Calculated properties

Compound, Case, Functional, CBM depth below vacuum [eV]
Hf2SnS6, sheet, LAK, 5.30